rev-vdW-DF2 predicts that the dissociation of adsorbed NH$_3$ to adsorbed NH$_2$ and H on Ru(0001) with 1.9 preadsorbed acetylacetonate ligands per nm² (1.59 nm² cell, acac: acetylacetonate) (remark: this method missed its lab check on clean surfaces' barriers; the barrier may be too high, as the path starts above the reactants' lowest state; the clean surface's cell may differ in width) has a ΔΔE_TS (covered − clean, each vs. gas phase) of 0.13 eV.
r²SCAN+rVV10//rev-vdW-DF2 gives the reaction N2H4* → NH2NH* + H* on Mo(110) precovered with 1.7 PhEt per nm² (1.75 nm² cell, PhEt: ethylbenzene) (remark: the same calculation in rev-vdW-DF2 missed its lab check on clean surfaces' barriers; the search may have missed a lower arrangement of the layer; the clean surface's cell may differ in width) a ΔΔE_TS (covered − clean, each vs. gas phase) of 0.36 eV.
RPBE//rev-vdW-DF2 gives the reaction NH3* + F* → NH2* + HF* on Rh(111) precovered with 6.0 N per nm² (supercell area of 1.01 nm²) (remark: the layer has a lower arrangement that the search missed) a ΔΔE_TS (covered − clean, each vs. gas phase) of 0.27 eV.